First-principles data

With transition-state theory on rev-vdW-DF2//r2SCAN+rVV10, we obtain for the etch step (*O)3SiF + HCl(g) → (*O)2SiClF + *OH (HCl breaking the Si-O back bond) on amorphous SiO2 surface with 4.1 fluorine atoms per square nanometer (1.45 nm² slab cell, reaction at the Si with starting bonds of 1.56 Å to F and 1.61, 1.62 and 1.64 Å to O, of which the 1.64 Å one is cleaved) (remark: r2SCAN+rVV10 missed its lab check on barriers; one patch of a glass that a learned potential made; one site of one small amorphous model; the surface is metastable, as it has a lower form) a log10 of the rate of crossing the barrier in s⁻¹ (from the gas at 1 Torr, per free site, 25 °C) of -17.8, a log10 of the rate of crossing the barrier in s⁻¹ (from the gas at 1 Torr, per free site, 250 °C) of -9.2, a log10 of the rate of crossing the barrier in s⁻¹ (from the gas at 1 Torr, per free site, 600 °C) of -4.5, a log10 of the rate constant of crossing the barrier in s⁻¹ (from the adsorbed state, 25 °C) of -12.8, a log10 of the rate constant of crossing the barrier in s⁻¹ (from the adsorbed state, 250 °C) of -2.6 and a log10 of the rate constant of crossing the barrier in s⁻¹ (from the adsorbed state, 600 °C) of 2.7.